Calculated properties

- intermetallic AuCu2Zn (Pmm2, no. 25): r2SCAN density of states within about 0.2 eV of the Fermi level 0.266 states/eV per atom, mean Fermi velocity 10.41 10⁵ m/s
- intermetallic MgSc3Zn, thin film exposing the (010) face, ~10 Å thick ({001} of the parent tetragonal lattice): MVS density of states within about 0.2 eV of the Fermi level 1.001 states/eV per atom
- Zr2CoGe (P21/m), (110) surface, 9.0 Å film: r2SCAN density of states within about 0.2 eV of the Fermi level 0.836 states/eV per atom
- (101)-oriented intermetallic NbGa surface (I41/amd, no. 141), slab thickness = 10.7 Å: r2SCAN+SOC density of states within about 0.2 eV of the Fermi level 0.495 states/eV per atom
- vanadium molybdenum silicide V2MoSi (Ama2, no. 40), (110) surface, slab thickness = 9.6 Å: PBEsol density of states within about 0.2 eV of the Fermi level 0.962 states/eV per atom
- scandium niobium silicide ScNb2Si2 (P4/mbm, no. 127): LDA density of states within about 0.2 eV of the Fermi level 0.476 states/eV per atom
- (010)-oriented intermetallic MgYRh surface (Pnma, no. 62), slab thickness = 8.1 Å: HSE06 (remark: doubtful) density of states within about 0.2 eV of the Fermi level 0.396 states/eV per atom
- intermetallic Ba2SrMg (P4mm, no. 99): PBEsol density of states within about 0.2 eV of the Fermi level 1.427 states/eV per atom, mean Fermi velocity 2.506 10⁵ m/s, shear modulus (Hill average) 7.26 GPa, Young's modulus (Hill average) 18.12 GPa, elastic constant C11 22.27 GPa, elastic constant C12 4.01 GPa
- intermetallic YPt2Cu (I4/mmm, no. 139): LDA density of states within about 0.2 eV of the Fermi level 0.319 states/eV per atom, mean Fermi velocity 6.564 10⁵ m/s
- intermetallic Co2Pd2Ni3 (R3m, no. 160): r2SCAN density of states within about 0.2 eV of the Fermi level 1.065 states/eV per atom, spin polarisation near the Fermi level -69.79 %, largest spin moment on one atom 2.096 μB
- CoPt (P4/nmm), (100) surface, 10.7 Å film: PBEsol density of states within about 0.2 eV of the Fermi level 1.010 states/eV per atom, spin polarisation near the Fermi level -45.75 %, largest spin moment on one atom 2.011 μB
- intermetallic CaCu4Zn4 (I4/m, no. 87): r2SCAN density of states within about 0.2 eV of the Fermi level 0.351 states/eV per atom